DFT results

Q: What does MACE-MPA-0 (machine-learned potential) give for orthorhombic YbBr2 in Pnnm (remark: doubtful)?
A: The modulus of rigidity (Hill average) is 16.09 GPa, the Hill-averaged Young's modulus is 40.63 GPa, the νH is 0.263, the longitudinal wave velocity of the polycrystalline aggregate is 3.019 km s⁻¹, the isotropic aggregate VS is 1.713 km s⁻¹ and the θD^el is 175.7 K.

Q: What does N12 give for monoclinic CaPb3Ge2O8 in C2 (-0.5% uniaxial strain parallel to [010])?
A: The computed band gap Eg is 3.11 eV.

Task: estimate the PBEsol result for trigonal Mg2SiS4 in P-3m1 (-2% uniaxial strain parallel to [11-20]).
Answer: mh* (harmonic average over directions) 1.103 mₑ, total energy per atom referenced to zero strain 1.548 meV atom⁻¹ and uniaxial stress (tension positive) -1.260 GPa

Task: estimate the LDA result for trigonal TaNbInB in P-3m1 (keeping the TaNbInC lattice).
Answer: computed band gap Eg 0.00 eV